Relaxed structures from a DFT study of interstitial H near the interface of GeO2 on Ge(110)

They can include metastable forms and reference structures, such as a clean host or a free molecule. Learned potentials proposed many of the starting structures, and made any amorphous part.

A periodic cell (Ge254H9O142, charge +1), relaxed in HSE06:
405
Lattice="11.3532 12.0419 0 -11.3532 12.0419 0 -0.2367 0.3268 27.2834" pbc="T T T"
O 5.624 8.064 0.075
Ge -2.878 6.139 0.741
Ge 7.283 8.12 0.685
Ge -8.579 14.152 0.688
Ge 2.773 14.151 0.691
Ge -2.807 18.064 0.677
Ge 2.587 6.173 0.753
Ge -8.703 10.077 0.789
Ge -2.954 10.109 0.796
Ge 2.613 10.088 0.798
Ge 8.479 10.227 0.771
Ge -10.021 12.179 0.84
Ge 1.314 12.193 0.847
Ge 2.624 18.212 0.758
Ge 1.312 4.069 0.88
Ge -4.278 12.147 0.915
Ge 7.074 12.207 0.92
Ge -4.114 15.985 0.871
Ge 7.255 16.046 0.87
Ge 1.325 16.122 0.873
Ge -4.303 8.11 1.04
Ge -2.703 13.97 0.971
Ge 8.663 14.024 0.959
Ge 1.183 20.176 1.019
Ge 1.167 8.142 1.054
H 6.847 8.045 2.291
Ge 4.195 6.052 2.699
Ge -7.111 14.157 2.702
Ge 4.242 14.177 2.703
Ge 4.227 18.151 2.715
Ge -1.49 6.108 2.826
Ge -7.204 10.099 2.803
Ge -1.55 10.146 2.838
Ge 4.121 10.171 2.796
Ge -5.776 12.105 2.828
Ge 5.592 12.138 2.841
Ge -5.634 16.129 2.819
Ge 5.713 16.152 2.807
Ge -1.477 18.157 2.814
Ge -1.528 22.183 2.849
Ge -0.005 0.055 2.909
Ge -0.016 4.136 2.936
Ge -0.018 12.087 2.913
Ge -0.013 16.169 2.928
Ge -1.355 2.092 2.963
Ge -5.734 8.118 2.989
Ge -1.36 14.132 2.966
Ge -0.119 20.186 3.032
Ge -0.146 8.144 3.055
Ge 5.422 8.12 3.198
Ge 2.829 6.108 4.812
Ge -4.348 12.13 4.836
Ge 7.013 12.145 4.849
Ge -8.535 14.145 4.755
Ge 2.815 14.151 4.754
Ge -2.908 18.14 4.844
Ge 2.837 18.149 4.792
Ge 1.411 4.112 4.901
Ge -2.901 6.105 4.856
Ge 1.383 8.105 4.942
Ge -8.547 10.104 4.858
Ge -2.917 10.14 4.865
Ge 2.799 10.108 4.881
Ge 8.43 10.147 4.863
Ge -9.938 12.114 4.884
Ge 1.409 12.125 4.885
Ge -2.9 14.126 4.869
Ge 8.458 14.143 4.867
Ge -4.316 16.139 4.881
Ge 1.41 16.164 4.897
Ge 7.034 16.15 4.871
Ge 1.391 20.144 4.938
Ge -4.314 8.117 4.97
Ge 7.04 8.117 5.05
Ge -1.468 10.123 6.849
Ge -5.735 12.137 6.846
Ge -7.156 14.139 6.807
Ge 4.195 14.148 6.806
Ge 4.222 18.158 6.841
Ge -1.467 22.162 6.849
Ge -1.461 2.099 6.858
Ge -0.04 4.109 6.884
Ge -1.47 6.107 6.869
Ge 4.22 6.11 6.859
Ge -0.051 8.108 6.918
Ge -7.132 10.113 6.863
Ge 4.221 10.122 6.881
Ge -11.397 12.132 6.862
Ge -0.044 12.131 6.868
Ge 5.618 12.146 6.854
Ge -1.464 14.139 6.859
Ge -5.728 16.139 6.878
Ge -0.044 16.149 6.877
Ge 5.627 16.145 6.87
Ge -1.472 18.151 6.863
Ge -0.05 20.149 6.908
Ge -5.713 8.112 6.97
Ge 5.623 8.113 7.031
Ge -8.576 10.114 8.847
Ge -4.286 12.134 8.82
Ge 7.07 12.139 8.825
Ge -8.586 14.139 8.816
Ge 2.766 14.143 8.815
Ge 2.796 18.156 8.848
Ge 1.365 4.118 8.893
Ge -2.866 6.108 8.905
Ge 2.791 6.112 8.863
Ge 1.362 8.104 8.909
Ge -2.879 10.115 8.862
Ge 2.772 10.118 8.861
Ge 8.476 10.119 8.864
Ge -9.995 12.125 8.871
Ge 1.356 12.131 8.877
Ge -2.87 14.142 8.86
Ge 8.486 14.147 8.859
Ge -4.291 16.145 8.869
Ge 7.061 16.148 8.863
Ge 1.365 16.166 8.886
Ge -2.866 18.147 8.905
Ge 1.362 20.145 8.902
Ge -4.291 8.104 8.97
Ge 7.07 8.105 9.006
Ge -7.117 10.105 10.813
Ge 4.237 10.108 10.822
Ge -5.728 12.123 10.786
Ge 5.625 12.127 10.789
Ge -7.143 14.135 10.797
Ge 4.209 14.139 10.797
Ge -5.734 16.14 10.844
Ge 5.62 16.143 10.839
Ge -1.442 2.13 10.852
Ge -0.041 4.134 10.907
Ge 4.207 6.101 10.878
Ge -0.032 8.113 10.925
Ge -1.461 10.101 10.86
Ge -0.066 12.126 10.879
Ge -1.443 14.173 10.853
Ge -0.04 16.175 10.904
Ge 4.207 18.144 10.869
Ge -0.03 20.154 10.921
Ge -1.458 22.144 10.86
Ge -0.062 24.168 10.877
Ge -1.498 6.121 10.963
Ge -5.716 8.102 10.988
Ge 5.634 8.103 11.011
Ge -1.496 18.162 10.963
Ge -4.197 12.128 12.681
Ge 7.157 12.128 12.683
Ge -8.448 10.147 12.84
Ge 2.902 10.149 12.846
Ge -9.939 12.086 12.83
Ge 1.41 12.088 12.832
Ge -8.569 14.113 12.789
Ge 2.783 14.114 12.788
Ge -2.896 14.174 12.811
Ge 8.458 14.174 12.809
Ge 1.366 4.079 12.919
Ge 2.796 6.102 12.892
Ge 1.451 8.145 12.891
Ge -2.865 10.078 12.858
Ge 8.49 10.078 12.858
Ge -4.414 16.136 12.898
Ge 1.365 16.121 12.917
Ge 6.94 16.137 12.894
Ge 2.796 18.143 12.884
Ge 1.453 20.185 12.887
Ge -2.984 6.107 12.975
Ge -2.984 18.148 12.977
Ge -4.371 8.145 13.085
Ge 6.985 8.146 13.102
Ge -5.487 12.302 14.687
Ge 5.866 12.301 14.689
Ge -1.495 1.941 14.8
Ge -0.04 8.065 14.829
Ge -1.458 10.04 14.846
Ge -6.994 10.376 14.841
Ge 4.358 10.377 14.845
Ge -0.054 12.014 14.786
Ge -1.498 13.984 14.805
Ge -7.158 14.073 14.78
Ge 4.195 14.074 14.778
Ge -0.038 20.105 14.827
Ge -1.454 22.081 14.844
Ge -0.051 24.054 14.783
Ge -0.161 4 14.872
Ge -1.454 6.075 14.908
Ge -0.161 16.042 14.871
Ge -5.916 16.182 14.89
Ge 5.439 16.181 14.885
Ge -1.454 18.117 14.91
Ge 4.139 6.24 14.964
Ge 4.139 18.279 14.954
Ge -5.841 8.254 15.182
Ge 5.515 8.258 15.197
H -2.349 10.033 16.089
H 9.006 10.03 16.086
O -8.22 10.695 16.068
O 3.139 10.697 16.079
O -4.326 12.399 16.07
O 7.027 12.397 16.071
O -8.248 13.661 16.125
O 3.104 13.664 16.122
O -4.634 16.021 16.108
O 6.721 16.015 16.102
O 2.997 6.211 16.323
O -10.568 11.97 16.346
O 0.786 11.971 16.346
O 3.001 18.254 16.318
O 0.824 4.061 16.353
O 0.804 8.112 16.393
O 0.823 16.102 16.352
O 0.802 20.146 16.393
O -2.274 6.328 16.474
O -2.273 18.371 16.477
Ge -8.882 12.154 16.741
Ge 2.471 12.158 16.742
Ge -2.894 13.265 16.668
Ge 8.463 13.261 16.663
O -5.217 8.176 16.853
O 6.146 8.191 16.866
H -5.021 11.438 17.198
H 6.333 11.447 17.211
Ge 2.025 7.283 17.29
Ge 2.029 19.323 17.286
O -5.728 10.897 17.6
O 5.631 10.912 17.631
O -2.136 12.063 17.741
O 9.224 12.059 17.733
O -0.237 1.923 17.758
O -0.248 13.968 17.758
Ge -4.449 15.74 17.815
Ge 6.909 15.735 17.809
Ge 0.237 3.574 17.92
O -3.354 14.41 17.911
O 8.011 14.411 17.904
Ge 0.237 15.615 17.92
Ge -2.211 5.814 18.136
O 2.936 8.528 18.078
Ge -2.21 17.857 18.139
O 2.932 20.575 18.071
Ge -5.248 9.344 18.183
Ge 6.108 9.354 18.201
O -8.628 12.265 18.449
O -1.091 4.542 18.459
O -3.783 5.135 18.516
O 1.303 6.316 18.544
O 2.722 12.272 18.45
O -1.086 16.588 18.463
O -3.782 17.178 18.524
O 1.316 18.35 18.541
O -5.919 15.24 18.603
O 5.442 15.223 18.596
O -3.63 9.291 18.838
Ge -0.944 12.757 18.814
Ge 10.416 12.751 18.807
O 7.723 9.3 18.867
O 1.524 3.599 19.077
O 1.528 15.632 19.072
O -1.872 7.131 19.234
O -1.875 19.174 19.24
O 0.144 11.53 19.394
O 0.148 23.566 19.392
O 3.814 5.271 19.467
O 3.825 17.293 19.46
Ge 2.076 5.157 19.602
O -6.264 9.073 19.572
O 5.086 9.071 19.584
Ge 2.089 17.187 19.595
Ge -7.972 8.874 19.72
Ge 3.378 8.873 19.727
Ge -9.524 11.704 19.83
Ge 1.827 11.706 19.829
Ge -3.084 8.125 20.002
Ge -6.566 15.983 20.036
Ge 4.8 15.966 20.033
Ge -3.085 20.163 20.017
O -1.486 1.633 20.163
O -1.482 13.681 20.174
O -4.413 7.085 20.421
O -8.893 10.188 20.382
O 2.454 10.188 20.379
O -4.418 19.126 20.433
O 3.143 7.621 20.904
O 3.15 19.651 20.883
O -7.681 15.086 21.004
O 3.695 15.067 21.01
O -5.211 16.411 21.035
O 6.163 16.401 21.016
O -9.4 12.849 21.133
O 1.96 12.845 21.135
O 1.504 5.422 21.22
O 1.52 17.45 21.214
O -3.839 12.77 21.341
O 7.525 12.757 21.351
O -2.586 8.954 21.461
O -2.576 20.968 21.487
Ge -4.667 5.889 21.629
Ge 9.011 13.612 21.648
Ge -4.672 17.935 21.644
O -6.678 12.527 21.668
O 4.684 12.499 21.675
Ge -2.354 13.62 21.651
Ge -8.019 13.614 21.853
Ge 3.348 13.595 21.855
Ge 1.975 6.915 21.969
Ge 1.996 18.942 21.959
O -2.638 3.203 22.098
O -2.663 15.253 22.098
O 0.561 7.906 22.181
O -5.06 10.386 22.199
O 6.315 10.366 22.217
O 0.582 19.933 22.175
Ge -5.121 12.13 22.323
Ge 6.243 12.111 22.328
O -5.997 6.508 22.582
O 5.362 6.527 22.608
O -3.269 5.72 22.672
Ge -3.635 9.528 22.748
O -3.278 17.769 22.692
Ge 7.742 9.518 22.774
O -1.337 13.004 22.918
O 10.041 12.989 22.901
O 0.019 10.536 23.026
O 0.038 22.559 23.017
Ge -2.715 4.259 23.458
O 2.669 6.487 23.514
O -8.465 13.935 23.509
O 2.906 13.901 23.515
Ge -2.717 16.301 23.465
O 2.697 18.517 23.5
Ge 0.249 8.912 23.558
Ge 0.269 20.937 23.552
O -2.799 10.737 23.654
O 8.583 10.725 23.676
Ge -1.251 11.496 23.741
Ge 10.132 11.489 23.734
O -4.135 8.272 23.825
O 7.23 8.287 23.881
O 6.399 12.75 23.949
O -4.969 12.778 23.94
Ge -5.598 7.359 24.033
Ge 5.767 7.366 24.059
O -1.153 4.531 24.188
O -1.146 16.55 24.178
O -1.194 8.374 24.42
O 4.578 15.921 24.366
O -6.79 15.958 24.366
O -1.178 20.391 24.406
O -6.896 8.406 24.582
O 4.467 8.401 24.628
O 7.453 15.792 24.64
O 1.575 8.745 24.71
O -3.906 15.808 24.653
O 1.583 20.77 24.717
O 1.759 4.259 24.822
Ge -8.285 15.136 24.759
Ge 3.079 15.11 24.758
O 1.768 16.271 24.796
Ge 2.04 7.065 25.018
H 3.991 12.249 25.012
H -7.367 12.272 25.012
Ge 2.077 19.094 25.007
O 0.184 2.152 25.158
Ge 0.077 3.903 25.247
O 0.187 14.176 25.163
Ge 0.09 15.928 25.239
Ge -5.398 16.505 25.246
Ge 5.965 16.495 25.238
O -5.235 6.185 25.257
Ge -5.894 12.185 25.312
Ge 5.463 12.177 25.319
O -5.238 18.242 25.299
O -0.9 11.648 25.432
O -0.851 23.694 25.419
O 0.456 6.396 25.501
O 0.491 18.407 25.461
O -5.369 10.525 25.614
O 5.976 10.515 25.662
Ge -0.902 7.466 25.884
Ge -0.868 19.459 25.85
Ge -6.591 9.353 26.026
Ge 4.732 9.363 26.061
Ge -0.49 1.055 26.348
Ge -0.508 13.088 26.35
O 3.231 14.342 26.327
O -8.122 14.36 26.323
O -2.267 6.564 26.445
O 3.072 6.784 26.397
O -2.219 18.508 26.377
O 3.092 18.791 26.388
O -7.973 10.259 26.578
O 3.343 10.255 26.587
H -2.309 10.407 26.839
H 9.158 10.574 26.839
O -5.414 13.023 26.76
O 5.933 13.035 26.756
O -2.009 13.893 26.794
O 9.343 13.865 26.794
O -0.233 4.232 26.949
O -5.607 16.095 26.917
O 5.769 16.102 26.914
O -0.215 16.276 26.938
O -5.946 8.298 27.228
O -0.412 8.556 27.156
O -0.439 20.532 27.157

A periodic cell (Ge254H9O142, net moment 1 μB), relaxed in HSE06:
405
Lattice="11.3532 12.0419 0 -11.3532 12.0419 0 -0.2367 0.3268 27.2834" pbc="T T T"
O 5.628 8.066 0.178
Ge -2.818 18.101 0.632
Ge -2.876 6.132 0.75
Ge 2.776 14.143 0.696
Ge -8.58 14.158 0.695
Ge 2.584 6.168 0.763
Ge -8.704 10.073 0.792
Ge -2.954 10.113 0.809
Ge 2.619 10.087 0.809
Ge 8.474 10.184 0.752
Ge -10.015 12.182 0.846
Ge 2.625 18.211 0.759
Ge 1.304 4.074 0.887
Ge 7.272 8.104 0.88
Ge -4.275 12.154 0.924
Ge 1.312 12.186 0.853
Ge 7.086 12.176 0.921
Ge -4.095 16.005 0.866
Ge 7.259 16.035 0.877
Ge 1.334 16.116 0.874
Ge -4.297 8.107 1.047
Ge -2.707 13.984 0.972
Ge 8.657 14.004 0.963
Ge 1.18 20.172 1.021
Ge 1.169 8.143 1.059
H 6.897 7.987 2.391
Ge 4.194 6.045 2.69
Ge -7.107 14.163 2.706
Ge 4.246 14.172 2.709
Ge 4.227 18.151 2.717
Ge -1.485 6.105 2.832
Ge -7.205 10.099 2.806
Ge -1.545 10.146 2.845
Ge 4.098 10.191 2.81
Ge -5.781 12.107 2.831
Ge 5.594 12.134 2.836
Ge -5.626 16.131 2.805
Ge 5.709 16.152 2.809
Ge -1.486 18.146 2.779
Ge -1.525 22.193 2.825
Ge -0.021 4.126 2.948
Ge -11.354 12.095 2.912
Ge -0.021 12.094 2.922
Ge -0.013 16.173 2.923
Ge -1.358 2.086 2.964
Ge -5.736 8.119 2.991
Ge -1.361 14.135 2.965
Ge -0.134 20.181 3.027
Ge -0.142 8.144 3.062
Ge 5.118 8.118 3.539
Ge 2.826 6.093 4.793
Ge 8.439 10.147 4.843
Ge -4.348 12.134 4.837
Ge 7.009 12.138 4.846
Ge -8.541 14.15 4.756
Ge 2.806 14.153 4.755
Ge -2.901 18.142 4.818
Ge 2.831 18.152 4.792
Ge 1.395 4.108 4.921
Ge -2.902 6.104 4.857
Ge 1.401 8.107 4.939
Ge -8.552 10.102 4.858
Ge -2.919 10.143 4.868
Ge 2.777 10.139 4.877
Ge -9.934 12.117 4.885
Ge 1.382 12.141 4.91
Ge -2.904 14.135 4.867
Ge 8.453 14.134 4.867
Ge -4.319 16.147 4.875
Ge 7.035 16.148 4.871
Ge 1.408 16.167 4.894
Ge 1.383 20.145 4.928
Ge -4.313 8.118 4.971
Ge 7.053 8.121 5.019
Ge 4.221 6.124 6.838
Ge -5.738 12.14 6.844
Ge -7.156 14.146 6.804
Ge 4.194 14.144 6.803
Ge 4.22 18.158 6.838
Ge -1.473 22.164 6.84
Ge -1.474 2.092 6.863
Ge -0.057 4.097 6.891
Ge -1.47 6.108 6.87
Ge -0.047 8.109 6.908
Ge -7.134 10.114 6.86
Ge -1.468 10.123 6.851
Ge 4.22 10.111 6.863
Ge -11.399 12.131 6.861
Ge -0.068 12.148 6.88
Ge 5.612 12.138 6.851
Ge -1.481 14.152 6.866
Ge -5.732 16.149 6.873
Ge 5.624 16.143 6.868
Ge -0.049 16.155 6.874
Ge -1.481 18.155 6.85
Ge -0.056 20.151 6.901
Ge -5.715 8.112 6.969
Ge 5.647 8.114 7.013
Ge 2.796 6.115 8.849
Ge -8.579 10.115 8.844
Ge 2.776 10.117 8.849
Ge -4.288 12.137 8.818
Ge 7.062 12.133 8.824
Ge -8.587 14.143 8.812
Ge 2.764 14.142 8.811
Ge 2.793 18.157 8.846
Ge 1.363 4.122 8.889
Ge -2.869 6.109 8.904
Ge 1.362 8.105 8.903
Ge -2.881 10.117 8.861
Ge 8.473 10.116 8.861
Ge -9.995 12.129 8.869
Ge 1.354 12.129 8.874
Ge 8.475 14.14 8.861
Ge -2.883 14.153 8.864
Ge 7.058 16.147 8.862
Ge -4.3 16.154 8.867
Ge 1.363 16.165 8.881
Ge -2.869 18.154 8.9
Ge 1.358 20.146 8.895
Ge -4.294 8.105 8.969
Ge 7.061 8.107 9.01
Ge -1.444 2.132 10.849
Ge -7.12 10.107 10.81
Ge 4.231 10.106 10.819
Ge -5.731 12.126 10.783
Ge 5.62 12.123 10.788
Ge -7.145 14.139 10.795
Ge 4.207 14.137 10.794
Ge -5.739 16.147 10.843
Ge 5.617 16.142 10.837
Ge -0.041 4.136 10.906
Ge 4.201 6.106 10.875
Ge -0.031 8.114 10.92
Ge -1.461 10.102 10.857
Ge -0.067 12.127 10.877
Ge -1.445 14.175 10.85
Ge -0.04 16.176 10.901
Ge 4.204 18.144 10.867
Ge -0.032 20.155 10.916
Ge -1.459 22.145 10.854
Ge -0.063 24.17 10.873
Ge -1.499 6.123 10.961
Ge -5.719 8.103 10.986
Ge 5.633 8.104 11.016
Ge -1.497 18.162 10.957
Ge -4.198 12.129 12.677
Ge 7.155 12.128 12.68
Ge -8.452 10.149 12.836
Ge 2.897 10.15 12.844
Ge -9.941 12.09 12.826
Ge 1.407 12.09 12.831
Ge -8.57 14.116 12.787
Ge 2.783 14.114 12.787
Ge -2.896 14.176 12.809
Ge 8.458 14.174 12.807
Ge 1.364 4.082 12.92
Ge 2.794 6.105 12.892
Ge 1.447 8.145 12.89
Ge -2.865 10.079 12.856
Ge 8.49 10.078 12.855
Ge -4.415 16.139 12.896
Ge 1.365 16.121 12.915
Ge 6.939 16.138 12.891
Ge 2.795 18.144 12.883
Ge 1.45 20.186 12.883
Ge -2.984 6.108 12.974
Ge -2.984 18.149 12.973
Ge -4.371 8.147 13.082
Ge 6.984 8.147 13.104
Ge -5.487 12.304 14.683
Ge 5.866 12.299 14.687
Ge -1.494 1.941 14.798
Ge -0.04 8.065 14.83
Ge -1.459 10.041 14.845
Ge -6.996 10.379 14.834
Ge 4.355 10.376 14.84
Ge -0.054 12.014 14.785
Ge -1.498 13.985 14.802
Ge -7.159 14.076 14.778
Ge 4.195 14.073 14.777
Ge -0.038 20.104 14.824
Ge -1.454 22.082 14.84
Ge -0.049 24.055 14.781
Ge -0.161 4.001 14.874
Ge -1.456 6.075 14.908
Ge -0.16 16.043 14.87
Ge -5.915 16.184 14.889
Ge 5.44 16.181 14.883
Ge -1.456 18.117 14.907
Ge 4.139 6.243 14.962
Ge 4.142 18.282 14.951
Ge -5.839 8.26 15.176
Ge 5.518 8.261 15.197
H -2.35 10.033 16.088
H 9.008 10.031 16.084
O -8.211 10.697 16.074
O 3.147 10.696 16.087
O -4.327 12.399 16.068
O 7.029 12.39 16.07
O -8.244 13.664 16.127
O 3.106 13.663 16.123
O -4.639 16.02 16.113
O 6.72 16.015 16.103
O 3.001 6.212 16.327
O -10.564 11.969 16.344
O 0.788 11.968 16.346
O 3.01 18.257 16.322
O 0.824 4.062 16.357
O 0.804 8.11 16.394
O 0.824 16.103 16.352
O 0.802 20.143 16.39
O -2.274 6.328 16.476
O -2.273 18.369 16.477
Ge -8.879 12.156 16.741
Ge 2.473 12.157 16.742
Ge -2.894 13.266 16.666
Ge 8.465 13.257 16.66
O -5.214 8.189 16.849
O 6.143 8.2 16.87
H -5.019 11.448 17.198
H 6.335 11.45 17.214
Ge 2.026 7.282 17.291
Ge 2.031 19.324 17.285
O -5.72 10.912 17.62
O 5.637 10.924 17.653
O -2.135 12.063 17.738
O 9.229 12.057 17.73
O -0.231 1.922 17.763
O -0.245 13.968 17.758
Ge -4.45 15.739 17.819
Ge 6.909 15.731 17.808
Ge 0.239 3.574 17.924
O -3.355 14.408 17.912
O 8.011 14.406 17.901
Ge 0.238 15.616 17.919
Ge -2.212 5.811 18.137
O 2.936 8.527 18.08
Ge -2.209 17.856 18.139
O 2.927 20.581 18.071
Ge -5.244 9.352 18.183
Ge 6.109 9.36 18.207
O -8.628 12.268 18.45
O -1.092 4.539 18.461
O -3.783 5.13 18.516
O 1.304 6.316 18.546
O 2.721 12.273 18.451
O -1.085 16.587 18.463
O -3.78 17.177 18.526
O 1.32 18.349 18.54
O -5.915 15.242 18.617
O 5.444 15.218 18.599
O -3.626 9.29 18.839
Ge 10.417 12.75 18.808
Ge -0.943 12.755 18.812
O 7.725 9.298 18.871
O 1.523 3.603 19.084
O 1.529 15.632 19.072
O -1.872 7.128 19.236
O -1.874 19.172 19.24
O 0.146 11.528 19.393
O 0.151 23.567 19.396
O 3.813 5.272 19.47
O 3.829 17.286 19.462
Ge 2.076 5.161 19.609
O -6.262 9.071 19.569
O 5.086 9.072 19.588
Ge 2.092 17.187 19.595
Ge -7.969 8.875 19.719
Ge 3.378 8.871 19.73
Ge -9.52 11.707 19.833
Ge 1.827 11.706 19.829
Ge -3.085 8.122 20.004
Ge -6.565 15.989 20.047
Ge 4.803 15.959 20.036
Ge -3.083 20.161 20.022
O -1.484 13.675 20.172
O 9.858 13.67 20.161
O -4.413 7.08 20.418
O -8.886 10.191 20.383
O 2.452 10.187 20.379
O -4.415 19.125 20.439
O 3.142 7.618 20.904
O 3.157 19.649 20.877
O -7.681 15.088 21.008
O 3.7 15.056 21.011
O 6.165 16.398 21.019
O 1.965 12.842 21.137
O -9.397 12.852 21.136
O -5.218 16.423 21.051
O 1.504 5.428 21.226
O 1.525 17.451 21.214
O -3.839 12.768 21.343
O 7.523 12.756 21.367
O -2.588 8.951 21.462
O -2.566 20.967 21.487
Ge -4.665 5.887 21.631
O -6.676 12.528 21.668
O 4.691 12.487 21.675
Ge -2.354 13.618 21.651
Ge 9.011 13.61 21.653
Ge -4.671 17.945 21.663
Ge -8.016 13.615 21.859
Ge 3.357 13.584 21.86
Ge 1.977 6.92 21.978
Ge 2.004 18.943 21.96
O -2.633 3.203 22.095
O -2.659 15.253 22.088
O 0.564 7.913 22.188
O -5.06 10.383 22.198
O 6.324 10.355 22.223
O 0.596 19.943 22.168
Ge -5.121 12.128 22.327
Ge 6.245 12.099 22.343
O -5.994 6.51 22.581
O 5.374 6.545 22.632
O -3.265 5.719 22.67
O -3.266 17.766 22.693
Ge -3.635 9.527 22.75
Ge 7.756 9.514 22.781
O -1.335 13.003 22.916
O 10.054 12.993 22.897
O 0.02 10.537 23.034
O 0.051 22.566 23.012
Ge -2.711 4.257 23.458
O 2.677 6.499 23.52
O -8.46 13.936 23.514
O 2.918 13.887 23.518
Ge -2.71 16.294 23.463
O 2.708 18.518 23.498
Ge 0.283 20.944 23.548
Ge 0.251 8.915 23.57
O -2.8 10.74 23.649
O 8.594 10.736 23.664
Ge -1.251 11.498 23.748
Ge 10.146 11.494 23.735
O -4.132 8.269 23.825
O 7.259 8.279 23.886
O -4.973 12.776 23.942
Ge -5.595 7.354 24.036
O 6.388 12.731 23.965
Ge 5.793 7.368 24.093
O -1.15 4.528 24.185
O -1.134 16.534 24.165
O -1.194 8.376 24.426
O 4.581 15.916 24.366
O -6.786 15.961 24.368
O -1.165 20.398 24.396
O -6.893 8.401 24.585
O -3.904 15.788 24.638
O 7.455 15.785 24.633
O 4.504 8.392 24.691
O 1.58 8.749 24.717
O 1.601 20.778 24.707
O 1.759 4.26 24.813
Ge -8.282 15.14 24.765
Ge 3.086 15.1 24.762
O 1.774 16.259 24.782
Ge 2.045 7.069 25.028
H 3.991 12.209 25.026
H -7.368 12.271 25.016
Ge 2.088 19.1 25.005
O 0.19 2.153 25.162
O 0.189 14.166 25.165
Ge 0.098 15.918 25.235
Ge 5.969 16.487 25.24
Ge 0.08 3.903 25.25
O -5.228 6.177 25.254
Ge 5.462 12.148 25.341
Ge -5.895 12.18 25.317
Ge -5.386 16.491 25.25
O -5.203 18.224 25.31
O -0.91 11.65 25.439
O 0.501 18.411 25.438
O -0.837 23.697 25.418
O 0.454 6.398 25.492
O -5.369 10.519 25.605
O 6.002 10.501 25.7
Ge -0.863 19.455 25.837
Ge -0.902 7.464 25.89
Ge -6.586 9.349 26.031
Ge 4.777 9.338 26.141
O 3.235 14.334 26.33
O -8.122 14.366 26.327
O -2.193 18.474 26.347
Ge -0.486 1.056 26.356
O -2.268 6.562 26.448
O 3.07 6.77 26.404
Ge -0.512 13.089 26.361
O 3.097 18.793 26.388
O 3.368 10.24 26.613
O -7.966 10.256 26.584
H 9.154 10.572 26.825
O -5.416 13.014 26.764
O 5.93 13.025 26.768
O -2.012 13.9 26.795
O 9.348 13.873 26.794
O -0.235 4.234 26.948
H -2.309 10.411 26.852
O -5.593 16.071 26.917
O 5.773 16.098 26.916
O -0.2 16.275 26.931
O -0.427 20.527 27.142
O -5.933 8.291 27.225
O -0.412 8.554 27.159
